aqueous cleavage of the Ge-Si bond of Ge(OH)2-Si on an edge of a ten-atom cage cut from silicon and capped with H, as on a (100) face, with Si elsewhere (a cluster model of SiGe) by F⁻, explicit solvation by 3 further H2O, 1 mol dm⁻³ etchant, by an associative mechanism; LC-ωPBE-D3(BJ)/SMD//B3LYP-D4 (remark: this method missed its lab check; ωB97M-V's barriers for Ge and SiGe are far above those from measured etch rates); ΔG‡ at 25 °C (maximum rise in G from the reactants or any prior minimum) 136.7 kJ mol⁻¹; log10 of the Eyring rate constant per bond (s⁻¹) at 25 °C and 1 M etchant -11.2
aqueous Sc-O scission with OH⁻ as the etching species (Sc(OH)F(H2O)-OSc(OH)2(H2O) cluster for Sc2O3), microsolvated by 3 additional H2O, c(etchant) = 1 mol/L, bond hydrolysis; LC-ωPBE-D3(BJ)/SMD//B3LYP-D4 (remark: this method missed its lab check; the metal has fewer neighbors than in many solids, so may react far more easily than its film; the metal may hold too few waters; ωB97M-V's barriers on metals are below measured ones; forms with a further bridge, which can be much lower, were left out); ΔG‡ at 25 °C (maximum rise in G from the reactants or any prior minimum) 33.2 kJ mol⁻¹; log10 of the Eyring rate constant per bond (s⁻¹) at 25 °C and 1 M etchant 7.0
Cl2-mediated oxidation of the Si-Si bond of SiH3-SiH3 (cluster model for Si) in water, one-step oxidation pathway at c_etchant = 1 M, model with 3 additional explicit H₂O; r2SCAN-D4/SMD//B3LYP-D4 (remark: this method missed its lab check); ΔG‡ at 25 °C (maximum rise in G from the reactants or any prior minimum) 77.8 kJ mol⁻¹; log10 of the Eyring rate constant per bond (s⁻¹) at 25 °C and 1 M etchant -0.8
In(OH)2(H2O)-AsH2 + H2O2 reaction in water (In–As bond oxidation, cluster model of InAs), 6 more waters included explicitly, 1 mol dm⁻³ etchant, oxidation proceeds stepwise; r2SCAN-D4/SMD//B3LYP-D4 (remark: this method missed its lab check; the metal has fewer neighbors than in many solids, so may react far more easily than its film; the metal may hold too few waters; ωB97M-V's barriers on metals are below measured ones); ΔG‡ at 25 °C (maximum rise in G from the reactants or any prior minimum) 72.5 kJ mol⁻¹; log10 of the Eyring rate constant per bond (s⁻¹) at 25 °C and 1 M etchant 0.1
the aqueous oxidation of the Si-Ge bond of Si(GeH3)(OH)2-GeH3 (a cluster model of SiGe) by HO2⁻, no further explicit waters, etchant at 1 mol/L, multistep oxidation; LC-ωPBE-D3(BJ)/SMD//B3LYP-D4 (remark: this method missed its lab check; with so few waters the barrier may be far off; ωB97M-V's barriers for Ge and SiGe are far above those from measured etch rates); ΔG‡ at 25 °C (maximum rise in G from the reactants or any prior minimum) 36.2 kJ mol⁻¹; log10 of the Eyring rate constant per bond (s⁻¹) at 25 °C and 1 M etchant 6.4
breaking of the Si-O bond of Si(OH)3-OH by the OH⁻ anion in aqueous medium, explicit solvation by 6 further H2O, 1 mol dm⁻³ etchant, by an associative mechanism; ωB97M-V/C-PCM//B3LYP-D4 (remark: this method missed its lab check); ΔG‡ at 25 °C (maximum rise in G from the reactants or any prior minimum) 53.9 kJ mol⁻¹; log10 of the Eyring rate constant per bond (s⁻¹) at 25 °C and 1 M etchant 3.4
aqueous etching reaction in which HF acts with H3PO4 to split the Si–N bond of Si(NH2)3-NH2 (a model cluster for Si3N4), 3 extra explicit H2O, [preassociated etchant] = 1 M, associative mechanism; LC-ωPBE-D3(BJ)/SMD//B3LYP-D4 (remark: this method missed its lab check; another of the molecules may react from a side branch more easily; ωB97M-V's Si-N barriers are far below those from measured etch rates); Gibbs free energy of activation ΔG‡ at 25 °C for the greatest climb from the reactants or any previously reached minimum (whether or not on the path) 41.5 kJ mol⁻¹; log10 k (Eyring, per bond, k in s⁻¹, 25 °C, 1 M preassociated etchant) 5.5
SiF3-C6H5 cluster (modelling a low-k film, as deposited or after a plasma) undergoing Si-C bond cleavage by HF in water, explicit solvation by 3 further H2O, 1 mol dm⁻³ etchant, by an associative mechanism; LC-ωPBE-D3(BJ)/SMD//B3LYP-D4 (remark: this method missed its lab check); ΔG‡ at 25 °C (maximum rise in G from the reactants or any prior minimum) 113.7 kJ mol⁻¹; log10 of the Eyring rate constant per bond (s⁻¹) at 25 °C and 1 M etchant -7.1
cleavage of the Si–O bond by H3PO4 in water for the Si(OH)3-OSiH3 cluster model of SiO2, explicit solvation +1 H₂O, etchant 1 mol·L⁻¹, associative alternative to the lowest path located; r2SCAN-D4/SMD//B3LYP-D4 (remark: this method missed its lab check); ΔG‡ at 25 °C (maximum rise in G from the reactants or any prior minimum) 68.0 kJ mol⁻¹
Si-O bond breaking by H2F3⁻ in the water-solvated Si(CH3)2(OH)-OSi(OH)3 cluster model of a low-permittivity organosilicate, 3 extra explicit H2O, [etchant] = 1 M, associative alternative to the lowest pathway found; r2SCAN-D4/SMD//B3LYP-D4 (remark: this method missed its lab check); ΔG‡ at 25 °C (maximum rise in G from the reactants or any prior minimum) 77.3 kJ mol⁻¹
aqueous Si-O scission with HF2⁻ as the etching species (Si(OH)F2-OSiH3 cluster for SiO2), explicit solvation by 6 further H2O, 1 mol dm⁻³ etchant, by an associative mechanism; ωB97M-V/SMD//B3LYP-D4 (remark: this method missed its lab check); ΔG‡ at 25 °C (maximum rise in G from the reactants or any prior minimum) 29.2 kJ mol⁻¹; log_10 of the per-bond second-order Eyring rate constant (M⁻¹ s⁻¹) at 25 °C in the dilute limit 7.7
reaction of the F⁻ anion with Si(GeH3)(OH)2–GeH3 (model compound for SiGe) that cleaves the Si–Ge linkage in water, explicit solvation by 6 further H2O, 1 mol dm⁻³ etchant, by an associative mechanism; ωB97M-V/SMD//B3LYP-D4 (remark: this method missed its lab check; ωB97M-V's barriers for Ge and SiGe are far above those from measured etch rates); ΔG‡ at 25 °C (maximum rise in G from the reactants or any prior minimum) 28.7 kJ mol⁻¹; log10 of the Eyring rate constant per bond (s⁻¹) at 25 °C and 1 M etchant 7.8; log_10 of the per-bond second-order Eyring rate constant (M⁻¹ s⁻¹) at 25 °C in the dilute limit 7.8
aqueous oxidation of the Si-H bond of SiH(CH3)2-H (a cluster model of hydrogen-rich SiC or SiCO) by HO2⁻, explicit solvation by 3 extra H2O, etchant conc. 1 M, nonconcerted oxidation, alternate mechanism to the lowest found; DLPNO-CCSD(T)/CBS//B3LYP-D4 plus ωB97M-V/SMD solvation (remark: this method missed its lab check); ΔG‡ at 25 °C (maximum rise in G from the reactants or any prior minimum) 73.9 kJ mol⁻¹
cleavage of the Ga–As bond by HBr in water for the GaCl2(H2O)-AsH2 cluster model of GaAs, 3 additional explicit water molecules, 1 M preassociated etchant, incoming ligand binds to the metal first; PBE0-D3(BJ)/SMD//B3LYP-D4 (remark: this method missed its lab check; the metal has fewer neighbors than in many solids, so may react far more easily than its film; the metal may hold too few waters; ωB97M-V's barriers on metals are below measured ones); ΔG‡ at 25 °C (maximum rise in G from the reactants or any prior minimum) 39.8 kJ mol⁻¹; log10 k (Eyring, per bond, k in s⁻¹, 25 °C, 1 M preassociated etchant) 5.8
the aqueous cleavage of the Al-As bond of Al(OH)2(H2O)-AsH2 (a cluster model of AlAs) by HBr, 3 further explicit waters, etchant at 1 mol/L, its parts already together, direct path with no adduct; ωB97M-V/C-PCM//B3LYP-D4 (remark: this method missed its lab check; the metal has fewer neighbors than in many solids, so may react far more easily than its film; the metal may hold too few waters; ωB97M-V's barriers on metals are below measured ones); ΔG‡ at 25 °C (maximum rise in G from the reactants or any prior minimum) 62.0 kJ mol⁻¹; log10 k (Eyring, per bond, k in s⁻¹, 25 °C, 1 M preassociated etchant) 1.9
the aqueous cleavage of the Zr-O bond of Zr(OH)3-OZr(OH)3 (a cluster model of ZrO2) by HF, no further explicit waters, etchant at 1 mol/L, a path on which the metal first binds the new group; PBE0-D3(BJ)/SMD//B3LYP-D4 (remark: this method missed its lab check; the metal has fewer neighbors than in many solids, so may react far more easily than its film; the metal may hold too few waters; ωB97M-V's barriers on metals are below measured ones; forms with a further bridge, which can be much lower, were left out); ΔG‡ at 25 °C (maximum rise in G from the reactants or any prior minimum) 57.8 kJ mol⁻¹; log10 of the Eyring rate constant per bond (s⁻¹) at 25 °C and 1 M etchant 2.7